TlLi3 (Fm-3m)
functional: r2SCAN meta-GGA
plasma frequency: 6.76 eV
rms Fermi velocity: 9.42 ×10⁵ m/s
resistivity times mean free path: 10.3 ×10⁻¹⁶ Ω m²

MgCa2N (R-3m)
functional: r2SCAN meta-GGA
plasma frequency: 4.64 eV
rms Fermi velocity: 8.01 ×10⁵ m/s
resistivity times mean free path: 19.6 ×10⁻¹⁶ Ω m²
lowest plasma frequency: 0.86 eV
highest plasma frequency: 5.65 eV
resistivity times mean free path along best axis: 13.3 ×10⁻¹⁶ Ω m²

GaHfPt2 (P63/mmc)
functional: r2SCAN meta-GGA
plasma frequency: 4.40 eV
rms Fermi velocity: 5.28 ×10⁵ m/s
resistivity times mean free path: 15.7 ×10⁻¹⁶ Ω m²
lowest plasma frequency: 2.64 eV
highest plasma frequency: 5.05 eV
resistivity times mean free path along best axis: 12.4 ×10⁻¹⁶ Ω m²

Mg3GaSn2 (C2/c)
functional: r2SCAN meta-GGA
plasma frequency: 6.40 eV
rms Fermi velocity: 9.74 ×10⁵ m/s
resistivity times mean free path: 12.5 ×10⁻¹⁶ Ω m²
lowest plasma frequency: 5.51 eV
highest plasma frequency: 7.64 eV
resistivity times mean free path along best axis: 9.04 ×10⁻¹⁶ Ω m²